Task: estimate the r²SCAN+U result for monoclinic Tl3CrO4 in P21, monoclinic.
Answer: formation energy -1.32 eV/atom

Q: What does r2SCAN meta-GGA give for Sr2Mn3AsP3 in Imm2?
A: The formation energy is -0.99 eV/atom.

Task: estimate the r²SCAN+U+rVV10 result for orthorhombic MnWI5 in Cmme, orthorhombic.
Answer: formation energy -0.45 eV/atom

Q: What does r²SCAN+rVV10 give for monoclinic PtPoO4 in P21/m, monoclinic?
A: The formation energy is -0.81 eV/atom.